amorphous InGaZnO4, In atom (bonded to 5 O; to 6 O without the defect; 2.52 Å from the defect) at an O vacancy holding two H (charge +2; as one H on metal and a hydroxyl; the missing O was bonded to 2 In, 1 Ga and 1 Zn; nearest metals Ga at 2.0 Å, In at 2.2 Å, Zn at 2.5 Å, In at 2.5 Å and Zn at 3.2 Å) / HSE06 on r²SCAN geometries (remark: such values missed their lab check, which had only other elements; a learned potential made the glass) / ¹¹⁵In NMR quadrupolar coupling parameter C_Q 259 MHz
amorphous 10:1:1 indium-gallium-zinc oxide, In atom (bonded to 6 O at 2.14 to 2.36 Å), sample 3, generated by quenching, no defect introduced / HSE06 on r²SCAN geometries (remark: such values missed their lab check, which had only other elements; a learned potential made the glass) / ¹¹⁵In NMR quadrupolar coupling parameter C_Q -164 MHz